Simulation summary

ωB97M-V//ωB97X-D3(BJ) predicts that the gas-phase dissociation ZrMe4⁻ → ZrMe3⁻ + CH3 (remark: not checked against measurements) has a dissociation energy at 0 K of 2.85 eV.

ωB97M-V//ωB97X-D3(BJ) gives ZrF2(OH)2⁻(g) → ZrF(OH)2⁻(g) + F(g) (remark: not checked against measurements; the ion is at best metastable; a dipole-bound anion wouldn't show in this basis) a dissociation energy at 0 K of 6.11 eV.

ωB97M-V//ωB97X-D3(BJ) gives the gas-phase dissociation Mo(EtCp)H2⁻ → Mo(EtCp)H + H⁻ (remark: not checked against measurements; a ground state's spin is unsure) a dissociation energy at 0 K of 3.15 eV.

ωB97M-V//ωB97X-D3(BJ) gives the gas-phase dissociation LaCl2(SMe)⁻ → LaCl2 + SMe⁻ (remark: not checked against measurements) a dissociation energy at 0 K of 3.20 eV.

ωB97M-V//ωB97X-D3(BJ) gives the gas-phase dissociation C2F5CN⁻ (much stretched) → CF3CFCN + F⁻ (parent molecule: pentafluoropropionitrile) (remark: not checked against measurements) a dissociation energy at 0 K of 1.63 eV.

ωB97M-V//ωB97X-D3(BJ) gives the gas-phase dissociation SiI(NMe2)2⁻ → Si(NMe2)2 + I⁻ (remark: not checked against measurements) a dissociation energy at 0 K of 0.52 eV.

ωB97M-V//ωB97X-D3(BJ) gives the gas-phase dissociation Ag(MeCp)⁻ → Ag⁻ + MeCp (remark: not checked against measurements) a dissociation energy at 0 K of 1.55 eV.

ωB97M-V//ωB97X-D3(BJ) gives the gas-phase dissociation SiH2(nBu)⁺ → SiH2 + nBu⁺ (rearranged) (remark: not checked against measurements) a dissociation energy at 0 K of 2.93 eV.